Simulation summary

At the PBEsol ΔSCF on r2SCAN geometries level, P on Ga's site in zinc-blende GaAs [F-43m] (charge +2, atom: Ga with 4 As at 2.43 to 2.53 Å, 4.0 Å from the defect) (remark: such values missed their lab check, which had only other elements; one k-point can split like atoms by about 0.3 eV) shows a Ga 2p XPS chemical shift relative to the defect-free host of 0.49 eV. At the r2SCAN ΔSCF level, a Ga atom (neighbours O at 1.81, 1.88 and 1.93 Å; H at 1.53 Å; nearest metal Zn at 2.77 Å; 1.53 Å from the defect) at an O vacancy holding two H (charge 0; as two H on metals; the missing O was bonded to 2 In and 1 Zn; nearest metals In at 2.0 Å, In at 2.1 Å, Zn at 2.2 Å, Ga at 2.9 Å and Zn at 3.3 Å) in amorphous InGaZnO4 (cooled at 3 K/ps) (remark: not checked against measurements; a learned potential made the glass) shows a Ga 2p core-level binding energy shift relative to the Ga average in the defect-free film of -0.03 eV. According to HSE06 ΔSCF on r2SCAN geometries, a Ga atom (with a share of the trapped electrons; neighbours O at 1.88, 1.90 and 2.03 Å; nearest metal Zn at 2.47 Å; 1.57 Å from the defect) at an O vacancy holding one H (charge -1; as H on metal; the missing O was bonded to 1 Ga and 3 Zn; nearest metals Ga at 1.6 Å, Zn at 1.6 Å, Ga at 2.0 Å, Ga at 3.2 Å and Ga at 3.3 Å) in a-InGaZnO (In:Ga:Zn = 1:3:2) (remark: not checked against measurements; a learned potential made the glass; it may ionize in a larger cell; metals trap two of the electrons, and in HSE06 such forms are almost never as stable as charge +1; without the cell's charged background, about 0.2 eV higher per unit of positive charge) has a Ga 2p core-level binding energy shift relative to the Ga average in the defect-free film of -0.89 eV. At the r2SCAN ΔSCF level, a Ga atom (with a share of the trapped electrons; neighbours O at 1.84, 1.90 and 1.90 Å; nearest metal Ga at 2.34 Å; 2.94 Å from the defect) at interstitial H (charge -1; as a hydroxyl; nearest metals Ga at 2.4 Å, Zn at 2.5 Å, Zn at 2.6 Å, Zn at 2.7 Å and Ga at 2.9 Å) in a-InGaZnO (In:Ga:Zn = 1:3:6) (remark: not checked against measurements; a learned potential made the glass; metals trap two of the electrons, and in HSE06 such forms are almost never as stable as charge +1; includes a lasting rearrangement of the glass; without the cell's charged background, about 0.2 eV higher per unit of positive charge) shows a Ga 2p core-level binding energy shift relative to the Ga average in the defect-free film of -0.32 eV. According to HSE06 ΔSCF on r2SCAN geometries, a Ga atom (with a share of the trapped electrons; neighbours O at 1.82, 1.89 and 1.90 Å; nearest metal Zn at 2.41 Å; 2.09 Å from the defect) at an O vacancy holding one H (charge -1; as H on metal; the missing O was bonded to 2 Ga and 2 Zn; nearest metals Zn at 1.9 Å, Ga at 2.1 Å, Ga at 2.1 Å, Zn at 2.2 Å and Zn at 3.2 Å) in amorphous Ga-Zn-O with Ga:Zn = 1:1 (remark: not checked against measurements; a learned potential made the glass; metals trap two of the electrons, and in HSE06 such forms are almost never as stable as charge +1; without the cell's charged background, about 0.2 eV higher per unit of positive charge) has a Ga 2p core-level binding energy shift relative to the Ga average in the defect-free film of -1.20 eV. According to LAK ΔSCF on r2SCAN geometries, a Ga atom (with a share of the trapped electrons; neighbours O at 1.92, 1.92, 1.96 and 2.02 Å; nearest metal Ga at 2.65 Å; 2.22 Å from the defect) at an O vacancy holding one H (charge -1; as H on metal; the missing O was bonded to 1 In and 2 Ga; nearest metals Ga at 2.0 Å, In at 2.1 Å, Ga at 2.2 Å, Ga at 2.6 Å and Ga at 3.4 Å) in a-InGaZnO (In:Ga:Zn = 2:3:1) (remark: not checked against measurements; a learned potential made the glass; it may ionize in a larger cell; metals trap two of the electrons, and in HSE06 such forms are almost never as stable as charge +1; without the cell's charged background, about 0.2 eV higher per unit of positive charge) has a Ga 2p core-level binding energy shift relative to the Ga average in the defect-free film of -1.00 eV. According to HSE06 ΔSCF on r2SCAN geometries, a Ga atom (neighbours O at 1.82, 1.84, 2.05 and 2.07 Å; H at 1.68 Å; nearest metal Ga at 2.97 Å; 1.68 Å from the defect) at an O vacancy holding one H (charge -1; as H on metal; the missing O was bonded to 3 Ga; nearest metals Ga at 1.8 Å, Ga at 1.9 Å, Ga at 2.2 Å, Ga at 3.3 Å and Ga at 3.9 Å) in amorphous In-Ga-O with In:Ga = 1:5 (remark: not checked against measurements; a learned potential made the glass; metals trap two of the electrons, and in HSE06 such forms are almost never as stable as charge +1; without the cell's charged background, about 0.2 eV higher per unit of positive charge) has a Ga 2p core-level binding energy shift relative to the Ga average in the defect-free film of 0.04 eV. At the r2SCAN ΔSCF level, a Ga atom (neighbours O at 1.79, 1.85, 1.94 and 2.07 Å; nearest metal Ga at 3.01 Å; 2.43 Å from the defect) at an O vacancy (charge +2; the missing O was bonded to 3 Ga; nearest metals Ga at 2.4 Å, Ga at 2.5 Å, Ga at 2.6 Å, Ga at 3.5 Å and Ga at 3.5 Å) in Ga$_2$O$_3$ in the amorphous state (remark: not checked against measurements; a learned potential made the glass; includes a lasting rearrangement of the glass; without the cell's charged background, about 0.2 eV higher per unit of positive charge) shows a Ga 2p core-level binding energy shift relative to the Ga average in the defect-free film of 1.15 eV. At the HSE06 ΔSCF on r2SCAN geometries level, a Ga atom (neighbours O at 1.87, 1.89, 1.91, 1.97 and 2.07 Å; nearest metal Ga at 2.95 Å) in a-InGaZnO (In:Ga:Zn = 3:1:2) (undefected host, quenched structure no. 4) (remark: not checked against measurements; a learned potential made the glass) shows a Ga 2p core-level binding energy shift relative to the Ga average in the defect-free film of -0.30 eV. According to HSE06 ΔSCF on r2SCAN geometries, a Ga atom (neighbours O at 1.85, 1.86, 1.91 and 1.92 Å; nearest metal Ga at 3.18 Å; 2.85 Å from the defect) at an O vacancy (charge +2; the missing O was bonded to 2 Ga and 1 Zn; nearest metals Ga at 2.0 Å, Zn at 2.4 Å, Ga at 2.9 Å, Ga at 3.0 Å and Ga at 3.1 Å) in amorphous Ga-Zn-O with Ga:Zn = 5:1 (remark: not checked against measurements; a learned potential made the glass; includes a lasting rearrangement of the glass; without the cell's charged background, about 0.2 eV higher per unit of positive charge) has a Ga 2p core-level binding energy shift relative to the Ga average in the defect-free film of 0.84 eV. According to r2SCAN ΔSCF, a Ga atom (neighbours O at 1.83, 1.89, 2.01 and 2.16 Å; H at 1.58 Å; nearest metal In at 2.90 Å; 1.58 Å from the defect) at an O vacancy holding one H (charge +1; as H on metal; the missing O was bonded to 1 Ga and 3 Zn; nearest metals Ga at 1.7 Å, Zn at 1.9 Å, Zn at 2.5 Å, Zn at 2.6 Å and Zn at 3.2 Å) in a-InGaZnO (In:Ga:Zn = 1:1:4) (remark: not checked against measurements; a learned potential made the glass; includes a lasting rearrangement of the glass; without the cell's charged background, about 0.2 eV higher per unit of positive charge) has a Ga 2p core-level binding energy shift relative to the Ga average in the defect-free film of 0.21 eV. At the HSE06 ΔSCF level, a Ga atom (bonded to 4 O at 1.81 to 1.90 Å; 0.5 Å into the amorphous InGa3Zn2O8 from the interface) in a stack of bilayer of a-Al$_2$O$_3$ on top of a-InGa$_3$Zn$_2$O$_8$ (remark: atoms' shifts narrowly missed their lab check; one small model of the interface) shows a Ga 2p binding energy shift relative to the average inside the amorphous InGa$_3$Zn$_2$O$_8$ of 0.10 eV.